DFT results

r²SCAN+rVV10 predicts that amorphous 51.1ZnO-31.9GeO2-6.4Ga2O3-10.6WO3 (mol%) (remark: a learned potential made the glass; this method failed its lab check; its conductivities tend to be low) has a thermal conductivity at 300 K from Allen-Feldman theory of 0.658 W m-1 K-1 and a thermal diffusivity α at 300 K of 0.274 mm²/s.
HSE06 predicts that Fe on Si's site in amorphous SiO2 (mean over sites) (remark: this method missed its lab check; a learned potential made the glass; HSE06 spreads holes too much in silica) has an ε_vert(+1→0) − E_VBM of 1.86 eV, a vertical charge transition level below the CBM, charge +1 to 0 of 5.64 eV, an ε_vert(0→-1) − E_VBM of 3.86 eV, a vertical charge transition level below the CBM, charge 0 to -1 of 3.64 eV, an ε_vert(-1→0) − E_VBM of 1.25 eV and a vertical charge transition level below the CBM, charge -1 to 0 of 6.24 eV.
r²SCAN predicts that the F(i) defect in a-Nb28.57O71.43 (mean over sites, Fermi level at the valence band's top, against F2 molecules) (remark: the same calculation in HSE06 failed its lab check; a learned potential made the glass) has a formation energy in charge state 0 of -1.05 eV and a formation energy in charge state -1 of -0.84 eV.
r²SCAN+rVV10 predicts that amorphous 37.9B2O3-62.1CaO (mol%) (remark: a learned potential made the glass) has a specific mass of 2.70 g/cm3.